DFT results

r2SCAN+rVV10 gives tricarbonyl(trimethylenemethane)ruthenium adsorbed on a full inhibitor layer of acetylacetone (enol) (bound by Hacac → C5H7O2* + H*; 2.6 per nm²), less one molecule per cell, on clean C54-TiSi₂(001) (1.57 nm² cell) (remark: the slab has a lower form) a shortest distance from the molecule's C to the surface's Si of 1.92 Å, a shortest distance from the molecule's O to the surface's Ti of 2.00 Å, a height of the precursor's Ru above the undisturbed layer's top heavy atom of -1.2 Å and a net Bader charge of the adsorbed molecule of -2.35 e.